Computed values

orthorhombic CuPa2O6 (space group Cmce), element: Cu; r²SCAN; field gradient Vzz at Cu -10.98 10²¹ V/m²; asymmetry η of the gradient at Cu 0.12; quadrupole coupling of ⁶³Cu 58.39 MHz; quadrupole resonance frequency of ⁶³Cu 29.27 MHz